DFT (PBEsol) gives neutral H at an interstitial site in Ga2In4PdLa in P4/mmm, No. 123 (supercell of 32 atoms) an electronic density of states near the Fermi level (within about 0.4 eV) of 0.309 states/eV per atom.
PET-OMat-S (machine-learned potential) gives Au-site Ag in ZnAuGe in F-43m, No. 216 (1 of 8 replaced) a ΔE_sub of 0.76 eV.
DFT (PBEsol) predicts that Ga3Al3S6Te2Se in Cm, No. 8 has an E_mix (ref. AlGaS2Se and AlGaS2Te, both Cm) of 1.072 meV per atom.
DFT-LDA predicts that Cd6TeS4Se in Cm, No. 8 has a calculated Eg of 0.33 eV.